formula; system; method; remark; log K for binding at 25 °C; standard Gibbs free energy of reaction at 25 °C [kJ/mol]
reaction [Ru(H2O)6]²⁺ + C3H2O4²⁻ ⇌ [Ru(C3H2O4)(H2O)4] + 2 H2O in aqueous solution; ligand, in any protonation state: malonate; ωB97M-V/SMD//B3LYP-D4 with 12 explicit outer waters; "this method missed its lab check; the method's mean absolute error on like measurements is 1.8 log units; a structure keeps a stray imaginary mode"; 8.3; -47.4